PBEsol on HSE06 geometries predicts that F on O's site next to Nb on Hf's site in monoclinic HfO2 (P21/c) (charge -1, spin 1/2, on the O site with 3 Hf at a mean 2.08 Å, about C1 symmetry) (remark: this charge is never the stable one) has a total spin population on the F atoms of 0.02 electrons, a total spin population on the Hf atoms of 0.00 electrons, a total spin population on the Nb atoms of 0.79 electrons and a total spin population on the O atoms of 0.19 electrons.